Simulation summary

1. Ni$_{5}$Ru (space group Pmmn): HSE06 calculated electronic band gap 0.00 eV
2. Cs2Ga2AsPO (space group Cm): WC electron effective mass 0.29 mₑ